RPBE + dilute-defect thermodynamics predicts that LaAl$_2$ in No. 227 (Al-rich by 0.2 at.%) (remark: the same calculation in r2SCAN missed its lab check on diffusion in compounds; a lower path may exist) has an effective activation energy at 300 °C of diffusion by the La interstitial, formation plus migration of 6.62 eV.